Crystal & Space group & System & Method & Remark & Result \\
\hline
In$_{2}$N$_{4}$ScY & Cmmm, No. 65 & neutral antisite Sc on the Y sublattice, pure-element reservoirs, 32-atom supercell & DFT-HSE06 & doubtful: it includes the strain energy of another functional's geometry & formation energy -0.2 eV \\
Ca$_{4}$O$_{6}$Pd & R-3c, No. 167 & K dopant on a Ca site (6-fold site), 1 out of 16 & AM05 & doubtful: it includes the strain energy of another functional's geometry & substitution energy 5.0 eV \\
Cd3HgZn4Te8 & R3m & Ga substituting for Zn (site 2 of 4), 1 in 12 & r2SCAN+D3(BJ)-ATM & doubtful: the moment doesn't fit the electron count, so bands are partly filled on this k-mesh & net spin moment of the cell 0.875 μB; largest spin moment on one atom 0.187 μB \\
FeMnSnTa & F-43m, No. 216 & neutral Mn vacancy defect, pure-element reservoirs, 32-atom supercell & MACE-MPA-0+D3(BJ) (machine-learned potential) & doubtful: the cells may differ in a second way, such as a distortion that only some of them made, so their differences needn't come from the stated change & formation energy 0.4 eV \\
MoRh$_{2}$Ti$_{3}$ & P-3m1, No. 164 & (10-10)-oriented surface, film 3.8 angstroms in thickness & DFT-HSE06 & - & density of states within about 0.2 eV of the Fermi level 0.646 states/eV per atom \\
As$_{2}$K$_{2}$PbSn & P3m1, No. 156 & (11-20)-oriented surface, film 8.4 angstroms in thickness & DFT-HSE06 & - & theoretical band gap 1.0 eV \\
GeSe$_{11}$Ta$_{6}$ & P31m, No. 157 & intermediate defect pair & SG4 & - & density of states within about 0.4 eV of the Fermi level 0.687 states/eV per atom \\
In4AlAs2Sb3 & Imm2 & (100) surface, 4.4 Å film & DFT-PBEsol & - & ionization energy 4.8 eV \\
AgKPRb & Amm2, No. 38 & neutral antisite P on the Ag sublattice, pure-element reservoirs, 32-atom supercell & DFT (LDA) & doubtful: it includes the strain energy of another functional's geometry & formation energy 0.6 eV \\
delafossite copper(I) gallium oxide & - & Ru dopant on a Ga site, 14.3% Ru-doped & SCAN+rVV10 & - & net spin moment of the cell 1 μB; largest spin moment on one atom 0.827 μB \\
C$_{2}$NZr$_{6}$ & P-31m, No. 162 & Nb dopant on a Zr site, 1 out of 18 & DFT-r2SCAN & doubtful: the cells may differ in a second way, such as a distortion that only some of them made, so their differences needn't come from the stated change & density of states within about 0.4 eV of the Fermi level 0.724 states/eV per atom \\
LiNaO$_{4}$Se & I-4, No. 82 & - & TASK & - & electron effective mass 1.06 electron masses \\
MoS$_{6}$Te$_{18}$W$_{11}$ & P31m, No. 157 & - & r2SCAN+rVV10 & - & lattice constant a 5.956 Å; lattice constant c 27.66 Å \\
niobium(IV) selenide & P6$_{3}$/mmc, No. 194 & Bi dopant on a Se site (site 2 of 2), 1 out of 32 & BEEF-vdW & doubtful: the cells may differ in a second way, such as a distortion that only some of them made, so their differences needn't come from the stated change & density of states within about 0.4 eV of the Fermi level 0.634 states/eV per atom \\
Ag$_{2}$Au$_{2}$BiIn$_{2}$Sb & Amm2, No. 38 & - & DFT-r2SCAN & - & formation energy 0.0 eV per atom \\
Se$_{3}$V$_{2}$ & P2$_{1}$/m, No. 11 & - & DFT-HSE06 & - & density of states within about 0.2 eV of the Fermi level 0.289 states/eV per atom \\
CdTe$_{3}$Zn$_{2}$ & C222$_{1}$, No. 20 & neutral Zn vacancy defect (site 2 of 2), pure-element reservoirs, 24-atom supercell & r2SCAN+rVV10 & - & formation energy 2.6 eV \\
AsIn$_{3}$PSb & P-4m2, No. 115 & neutral In vacancy defect (next to 2 As and 2 P), pure-element reservoirs, 24-atom supercell & DFT (LDA) & doubtful: it includes the strain energy of another functional's geometry & formation energy 3.9 eV \\
CaPt$_{2}$Y & Fm-3m, No. 225 & (110)-oriented surface, film 4.9 angstroms in thickness & DFT-PBEsol & - & surface energy 0.9 J/m² \\
W2C & Pbcn & P substituting for C, 1 in 8 & DFT-HSE06 & - & substitution energy 2.5 eV \\
CdGe$_{2}$O$_{5}$ & P-1, No. 2 & (010)-oriented surface, film 9.9 angstroms in thickness & DFT (LDA) & doubtful: it includes the strain energy of another functional's geometry & surface energy 1.4 J/m² \\
Fe$_{8}$Mn & I4/mmm, No. 139 & (110)-oriented surface, film 5.9 angstroms in thickness & DFT-PBEsol & - & work function 5.0 eV \\
strontium nitride fluoride & Fd-3m, No. 227 & (001)-oriented surface, film 10.6 angstroms in thickness & DFT-HSE06 & - & electron affinity 1.3 eV \\
CN$_{4}$Ti$_{5}$ & I4/mmm, No. 139 & - & optB88-vdW & - & density of states within about 0.4 eV of the Fermi level 0.407 states/eV per atom \\
PtSi & - & (101) film, about 8 Å thick, with Ni for the outermost Pt & BEEF-vdW & - & theoretical band gap 0.0 eV \\
Au$_{3}$Cu & - & thin film exposing the (0001) face, t$_{film}$ ≈ 12 Å, surface ∥ parent {0001}_hex, Zn replacing the outermost Au & DFT-HSE06 & - & theoretical band gap 0.0 eV \\
B$_{2}$TiW & Pmc2$_{1}$, No. 26 & (010)-oriented surface, film 13.4 angstroms in thickness & DFT-PBEsol & - & theoretical band gap 0.0 eV \\
NiSi$_{3}$Sr$_{2}$ & Pmm2, No. 25 & - & DFT-r2SCAN & - & lattice constant a 3.943 Å; lattice constant b 4.720 Å; lattice constant c 7.147 Å \\
PdPtTi$_{2}$ & C2/m, No. 12 & - & MS2 & - & theoretical band gap 0.0 eV \\
Mg$_{2}$O$_{3}$V & Immm, No. 71 & neutral vanadium vacancy defect, 48-atom supercell & r2SCAN+rVV10 & - & net spin moment of the cell 1.061 μB; largest spin moment on one atom 2.285 μB \\
Zr4RhGe & I422 & Nb substituting for Zr, 1 in 16 & MACE-MPA-0 (machine-learned potential) & - & substitution energy 0.5 eV \\
CoFeMnNi & I-4m2, No. 119 & neutral antisite Mn on the Co sublattice, 32-atom supercell & PBEsol+DMFT & - & largest lasting moment of a d shell in the paramagnet 1.864 μB; largest instantaneous moment of a d shell 2.660 μB \\